Computed values

| Formula | Space group | Functional | Principal EFG component Vzz at the Ba site [×10²¹ V/m²] | Asymmetry parameter of the electric field gradient at Ba | Absolute value of the nuclear quadrupole coupling constant of barium [MHz] | Highest zero-field quadrupole resonance frequency of the Ba nuclei [MHz] | Principal EFG component Vzz at the Zn site [×10²¹ V/m²] | Asymmetry parameter of the electric field gradient at Zn |
|---|---|---|---|---|---|---|---|---|
| Al1 Ba1 Ir1 Zn2 | P4/mmm, tetragonal | r²SCAN | 0.60 | 0.00 | 3.44 | 1.72 | -16.5 | 0.00 |